DFT results

Formula & Space group & Case & Method & Remark & Surface energy [J/m²] \\
\hline
Y6GaAs2 & P-62m & (10-10) surface, 13.6 Å film & HISS & doubtful: it includes the strain energy of another functional's geometry & 0.62 \\
Cd2Zn2S3Se & R3m & (11-20) surface, 4.0 Å film & r2SCAN meta-GGA & - & 0.36 \\
hexagonal molybdenum dinitride (MoN2) & P-6m2, #187 & (11-20) facet, slab thickness = 8.7 Å & DFT-LDA & doubtful: it includes the strain energy of another functional's geometry & 3.69 \\
tetragonal Sc5PdNi4 & P4/mmm, #123 & (110) facet, slab thickness = 6.7 Å & DFT (PBEsol) & - & 1.45 \\
cubic Rh4InSe8 & F-43m, #216 & (001) facet, slab thickness = 15.8 Å & BEEF-vdW & doubtful: it includes the strain energy of another functional's geometry & 0.33 \\
tetragonal Nb2WSi2 & P4/mbm, #127 & (100) facet, slab thickness = 13.1 Å & r2SCAN meta-GGA & - & 2.51 \\
rhombohedral Y4AuCu2Zn & R-3m, #166 & (10-10) facet, slab thickness = 5.7 Å & BLYP & doubtful: it includes the strain energy of another functional's geometry & 1.02 \\
fluorite protactinium(IV) oxide & - & (110) facet, slab thickness = 9.5 Å & DFT (PBEsol) & - & 1.49 \\